Computed values

crystal	system	theory	remark	surface formation energy [J/m²]
monoclinic Cu2SiS3	(010)-oriented surface, 16.6 Å thin film	DFT (LDA)	doubtful: it includes the strain energy of another functional's geometry	0.7